- InAl4PSb4 [I-4]: HSE06 theoretical band gap 1.79 eV